Calculated properties

Calculations on cubic ScLi4Sn in F-43m, no. 216 with SevenNet-0 (machine-learned potential) (remark: without LO-TO splitting) yield a maximum zone-center phonon frequency (no LO-TO splitting) of 352 cm^-1.
Calculations on orthorhombic MoSn2 in Fddd, no. 70 with DFT (PBEsol) (remark: without LO-TO splitting) yield a maximum zone-center phonon frequency (no LO-TO splitting) of 243 cm^-1.
With DFT (PBEsol), we obtain for Pt2Pb3 in P-3m1 (remark: without LO-TO splitting) a maximum zone-center phonon frequency (no LO-TO splitting) of 119 cm^-1.
Calculations on AlB2-type tantalum diboride (uniaxial strain ε = +2.4% along [11-20]) with PET-MAD-S 1.6 (machine-learned potential) (remark: without LO-TO splitting) yield a maximum zone-center phonon frequency (no LO-TO splitting) of 835 cm^-1.
Calculations on monoclinic Zr2CoPtSi2 in C2/m, no. 12 with DFT (PBEsol) (remark: without LO-TO splitting) yield a maximum zone-center phonon frequency (no LO-TO splitting) of 405 cm^-1.
With PET-OMat-S (machine-learned potential), we obtain for AuSi4Sb2 in C2/m (remark: without LO-TO splitting) a maximum zone-center phonon frequency (no LO-TO splitting) of 442 cm^-1.
Calculations on tetragonal VRu8 in I4/mmm, no. 139 with DFT (PBEsol) (remark: without LO-TO splitting) yield a maximum zone-center phonon frequency (no LO-TO splitting) of 241 cm^-1.
With r²SCAN+D3(BJ), we obtain for triclinic C8H9NSe in P-1, no. 2 (P = 1.5 GPa) (remark: without LO-TO splitting) a maximum zone-center phonon frequency (no LO-TO splitting) of 3275 cm^-1.